First-principles data

## hexagonal ScCo6Sn6 [P6/mmm, No. 191]
DFT-r2SCAN results
d ln M/d ln V: 1.31
inverse volume compressibility: 121 GPa

## monoclinic Sr2Ca3Rh2 [C2/m, No. 12]
DFT-r2SCAN results
energy width ΔE of the hyperbolic window: 0.00 eV
mean ε2 over 800–2500 nm (interband only, no Drude term): 24